Computed values

Crystal, Space group, System, Method, Remark, Classical capture barrier from the configuration-coordinate curves (hole capture at charge 0) [eV], Marcus capture barrier (hole capture at charge 0) [eV]
diamond-cubic Ge, "Fd-3m, #227", "Pd_Ge defect, overall spin moment 1 μB when the defect charge is +1, 0 μB when it is 0", DD-r2SCAN, "the spin is unsure; such barriers missed their lab check, and real ones can be far lower", 0.00, 0.00